Simulation summary

Formula  Case  Functional  Displacement of Mo from the lattice site [Å]
AlAs  substitutional Mo impurity at the Al site, net charge: +1, number of unpaired electrons: 2  r²SCAN  0.01